Calculations on the V_Si–S complex in Ni3Si (space group Pm-3m, No. 221) with r²SCAN (remark: not checked against measurements; the small cell strains the interstitial, raising its energy) yield a log₁₀ cv for 50% S trapping at 100 °C (cv in vacancies per host atom) of -74.9, a log₁₀ cv for 50% S trapping at 400 °C (cv in vacancies per host atom) of -41.9 and a log₁₀ cv for 50% S trapping at 800 °C (cv in vacancies per host atom) of -26.7.

With r²SCAN, we obtain for the V_Si–S complex in IrSi (space group Pnma, No. 62) (remark: not checked against measurements) a log₁₀ cv for 50% S trapping at 100 °C (cv in vacancies per host atom) of -62.0, a log₁₀ cv for 50% S trapping at 400 °C (cv in vacancies per host atom) of -34.7 and a log₁₀ cv for 50% S trapping at 800 °C (cv in vacancies per host atom) of -22.1.

Calculations on S trapped at a vacancy of Ti in TiSi (space group Pnma) with r²SCAN (remark: not checked against measurements) yield a log₁₀ cv for 50% S trapping at 100 °C (cv in vacancies per host atom) of -41.6, a log₁₀ cv for 50% S trapping at 400 °C (cv in vacancies per host atom) of -23.3 and a log₁₀ cv for 50% S trapping at 800 °C (cv in vacancies per host atom) of -14.8.